DFT (PBEsol) predicts that Ti5BSn3 (P63/mcm, hexagonal) has a formation energy from the elements of -0.58 eV atom⁻¹.